When ordered Hf2.5Zr0.5N2 in C2/m is calculated with r2SCAN meta-GGA, the small-sphere absorption in water over the 400–700 nm range is 18 μm²/μm³ and the small-sphere absorption in water over the 700–1350 nm range is 5.6 μm²/μm³. We ran r2SCAN meta-GGA on NbRh2Pd2 in Cmcm and found that its small-sphere absorption in water over the 400–700 nm range is 7.7 μm²/μm³ and its small-sphere absorption in water over the 700–1350 nm range is 3.0 μm²/μm³. We ran r2SCAN meta-GGA on CaYGa2Al2 in P-3m1 and found that its small-sphere absorption in water over the 400–700 nm range is 15 μm²/μm³ and its small-sphere absorption in water over the 700–1350 nm range is 7.5 μm²/μm³. When La5Si2B8 in P4/mbm is calculated with r2SCAN meta-GGA, the small-sphere absorption in water over the 400–700 nm range is 17 μm²/μm³ and the small-sphere absorption in water over the 700–1350 nm range is 6.7 μm²/μm³.